Simulation summary

a-Ga₂O₃, O atom (bonded to 3 Ga; 2.65 Å from the defect) at an O vacancy holding one H (charge +1; as H on metal; the missing O was bonded to 3 Ga; nearest metals Ga at 1.9 Å, Ga at 2.0 Å, Ga at 2.4 Å, Ga at 2.8 Å and Ga at 3.6 Å) by HSE06 on r2SCAN geometries (remark: such values missed their lab check; a learned potential made the glass) -> nuclear quadrupole coupling constant C_Q of ¹⁷O 6.21 MHz